We ran LAK on r2SCAN geometries on a hydroxyl's O at interstitial H (charge -1; with two electrons trapped on metals) in amorphous indium gallium zinc oxide with an atomic ratio of In:Ga:Zn = 10:1:1 (remark: such values missed their lab check; a learned potential made the glass; most sites may ionize in a larger cell; some sites aren't minima in HSE06; most sites include a lasting rearrangement of the glass; most sites are probably less stable than at charge +1) and found that its size of the quadrupole coupling C_Q of ¹⁷O (mean over the 7 sites where it's bonded to 3 In) is 5.89 MHz. When a hydroxyl's O at interstitial H (charge +1) in amorphous gallium-zinc oxide (2:1 Ga:Zn) is calculated with HSE06 on r2SCAN geometries (remark: such values missed their lab check; a learned potential made the glass; some sites include a lasting rearrangement of the glass), the size of the quadrupole coupling C_Q of ¹⁷O (mean over 6 sites) is 5.24 MHz, the size of the quadrupole coupling C_Q of ¹⁷O (lowest of 6 sites) is 3.39 MHz, the size of the quadrupole coupling C_Q of ¹⁷O (highest of 6 sites) is 6.58 MHz and the scatter (1σ) of the size of the quadrupole coupling C_Q of ¹⁷O (over 6 sites) is 1.22 MHz.